DFT results

- bare (0001)-oriented cobalt surface, surface Co atom (bonded to 9 Co, and to Al of the adsorbate; level with the adsorbate-free surface's top heavy atom; one of 3 alike) beside reacted AlMeCl2 (split into CH3Al (on Co) and 2 × Cl (on Co)), 1.19 nm⁻² coverage: PBEsol ΔSCF on r2SCAN+rVV10 geometries (remark: its lab check passed, but had no case like this; other products may be lower; about the mean of a spin-split line) ΔEB(Co 2p3/2) relative to the substrate line -0.13 eV